Computed values

| formula | symmetry | case | theory | remark | result |
|---|---|---|---|---|---|
| rhombohedral Ti2Pt2GeSi | R3m | - | PET-MAD-S 1.6 (machine-learned potential) | - | lowest optical-branch frequency at the BZ center (negative for an imaginary mode) 82.90 1/cm |
| trigonal SiGe | P3m1 | (11-20) surface plane, slab thickness 7.9 Å, H-passivated | LDA | - | ionization potential 4.72 eV |
| trigonal ScGe2SbSe5 | P3m1 | - | LDA | doubtful: it includes the strain energy of another functional's geometry | ΔH_f -0.62 eV atom⁻¹ |
| rhombohedral MgAu2PbSn2 | R3m | - | r2SCAN | - | N(E) within ~0.2 eV of E_F 0.403 states/eV per atom |
| eta2-AlCu | - | neutral aluminum vacancy defect (VAl) (next to 6 Al and 6 Cu), supercell of 30 atoms | r²SCAN+D4 | - | N(E) within ~0.4 eV of E_F 0.224 states/eV per atom |
| trigonal ScAlN2 | P3m1 | (11-20) surface plane, 5.0 Å thick | PBEsol | - | calculated band-gap energy 1.76 eV |
| Al2PSb | P3m1 | neutral Al interstitial, 36-atom cell, from the pure elements | LDA | doubtful: it includes the strain energy of another functional's geometry | formation energy E_f 1.77 eV |
| tetragonal Rh2LiAuPb8 | P422 | - | PBE+rVV10L | - | calculated band-gap energy 0.00 eV |
| AlAs | - | (110)-oriented film, ~14 Å thick, outermost As replaced by N | PBEsol | - | average nearest-neighbor distance 2.236 angstrom; thickness d from the bottommost to the topmost atom 10.65 angstrom; distance from a substituted site to the nearest host atom in the film 1.860 angstrom |
| O3-NaCoO2 | - | neutral cobalt vacancy defect (VCo), supercell of 28 atoms | PBEsol | doubtful | calculated HOMO-LUMO gap 0.258 eV |
| orthorhombic W3MoSi8 | Cmmm | neutral silicon vacancy defect (VSi) (next to 3 Mo, 5 Si and 2 W), 36-atom supercell, referenced to the pure elements | PBE | - | formation energy E_f 2.53 eV |
| MnNi2Cl6 | C2/m | - | vdW-DF-cx | - | net magnetization 1.00 Bohr magnetons per atom |
| rhombohedral InGa3Al2P6 | R3 | neutral aluminum vacancy defect (VAl) (site 1 of 2), 24-atom supercell, referenced to the pure elements | PET-OMat-S (machine-learned potential) | - | formation energy E_f 4.82 eV |
| monoclinic HfTiS4 | Pc | (010) surface plane, 12.4 Å thick | r2SCAN | - | ionization potential 6.43 eV |
| 1T-HfS2 | - | free-standing 2D crystal, layer count 1 | PBE+D3(BJ) | - | ΔH_f -1.61 eV atom⁻¹ |
| hexagonal HfZrN2 | P-6m2 | - | PBEsol | - | N(E) within ~0.4 eV of E_F 0.248 states/eV per atom |
| RhCo | - | (001)-oriented film, ~8 Å slab cut parallel to the {10-11} planes of the hexagonal parent structure | r2SCAN | - | work function φ 4.65 eV |
| orthorhombic CoNi2Si6 | Immm | (110) surface plane, 12.3 Å thick | PBEsol | - | surface formation energy 1.42 J m-2 |
| monoclinic WMoS2Se2 | Cm | free-standing 2D crystal, layer count 1 | PBEsol | - | electron affinity 3.79 eV |
| rhombohedral Sb5As3 | R3m | - | PBE | - | Voigt–Reuss–Hill shear modulus 22.91 GPa; Hill-averaged Young's modulus 56.68 GPa; frequency of the highest optical mode at Γ in the computed cell 184.1 1/cm; enthalpy of mixing ΔH_mix with respect to pure R-3m antimony and R-3m arsenic 10.06 meV per atom |
| orthorhombic SnSiO4 | Pmmm | - | r2SCAN | - | mass density 5.787 g/cm3; average nearest-neighbor distance 1.874 angstrom; a-axis length 2.947 angstrom; unit-cell parameter b 6.348 angstrom; c-axis lattice parameter 6.466 angstrom; average bond length from Si to its 6 closest atoms 1.884 angstrom |
| rhombohedral Ga2Al3As5 | R3m | - | PBEsol | - | calculated band-gap energy 0.92 eV |
| tetragonal BaSrO2 | P4/mmm | (110) surface plane, 10.9 Å thick | PBE+rVV10L | - | electron affinity 1.29 eV |
| Ti3VSi2Ge2 | Pmmm | under -1.6% of biaxial strain in the (001) plane (on the ordered crystal's own axes) | r2SCAN | - | N(E) within ~0.4 eV of E_F 0.593 states/eV per atom |